Simulation summary

crystal & space group & system & functional & remark & result \\
\hline
N4 Ta1 Ti1 Zr2 & Pmm2 & - & GGA-PBEsol & - & bulk modulus B_0 291 GPa \\
Al2 Ga1 In1 N4 & Cm & - & LDA & doubtful: it includes the strain energy of another functional's geometry & enthalpy of formation -1.1 eV/atom \\
Mo2IrSi3 & P4/mmm & +3% biaxial strain in the (110) plane, other dimensions held & HSE03 & - & minimum optical phonon frequency ω_min at the Γ point (imaginary modes negative) -30.96 cm^-1 \\
Al2ScSn & P4/mmm & - & r²SCAN & - & c-axis resistivity scaling figure of merit (ρ_0λ) 8.129 10⁻¹⁶ Ω m² \\